Simulation summary

Crystal & Space group & Functional & Remark & Effective mass of electrons [m_e] \\
\hline
CsAsN$_2$ & Fd$\bar{3}$m, cubic & N12-SX & - & 0.22 \\
In$_2$B$_2$O$_4$SeS & Cm, monoclinic & AK13 & - & 0.68 \\
SrGeP$_2$ & I$\bar{4}$2d, tetragonal & r2SCAN-L & - & 0.42 \\
RhNbGe & F$\bar{4}$3m, cubic & MS0 & - & 0.22 \\
RbMgSb & P4/nmm & DFT-r2SCAN & - & 0.29 \\
Cu$_2$LuLaO$_2$Se$_2$ & P4mm, tetragonal & PBEsol+U & - & 0.21 \\
SbNSe & P2$_1$/c, monoclinic & rVV10 & doubtful & 0.71 \\
SnThTl$_2$S$_4$ & P2/m, monoclinic & r2SCAN+SOC & - & 0.35 \\
Mg$_2$Ba$_2$P$_2$O & P6$_3$/mmc, hexagonal & DFT-r2SCAN & - & 0.38 \\
Na$_6$OTe$_2$ & Fm$\bar{3}$m, cubic & r2SCAN+D3(BJ)-ATM & - & 0.21 \\
Au$_2$RbCs$_3$P$_2$ & Pm, monoclinic & WC & - & 0.35 \\
In2Al5Sb7 & I-4m2 & rMS-RPBEl & doubtful & 0.17 \\
ScTlTe$_2$ & R3m, rhombohedral & DFT-r2SCAN & doubtful: the gap is so narrow that the bands may be inverted & 0.49 \\
Al$_3$CuAs$_2$S$_2$ & P$\bar{4}$m2, tetragonal & DFT (LDA) & - & 0.21 \\
Mg2LaNbO6 & I4/m & TASK & doubtful & 0.97 \\
Ag$_2$CuC$_3$N$_3$Se$_3$ & Cm, monoclinic & DFT (LDA) & - & 0.44 \\
InSb$_3$STe$_3$Se$_2$ & Cm, monoclinic & rVV10 & - & 0.20 \\
Ga$_3$AgAs$_2$Te$_2$ & P$\bar{4}$m2, tetragonal & DFT-r2SCAN & doubtful: the gap is so narrow that the bands may be inverted & 0.04 \\
InAlK$_2$Te$_4$ & I$\bar{4}$2m, tetragonal & DFT-r2SCAN & - & 0.36 \\
PtSn$_2$S$_4$Se$_2$ & P3m1, trigonal & TASK & - & 0.47 \\
MgCa$_2$Te$_3$ & P$\bar{3}$m1, trigonal & DFT-r2SCAN & - & 0.39 \\
Pb$_2$SrBaBr$_8$ & P$\bar{1}$, triclinic & r2SCAN+rVV10 & doubtful & 0.60 \\
Au$_4$K$_2$Rb$_4$BrCl & Imm2, orthorhombic & r2SCAN+D4 & - & 0.38 \\
LiNa$_3$Cl$_2$I$_2$ & C2, monoclinic & DFT-r2SCAN & - & 0.40 \\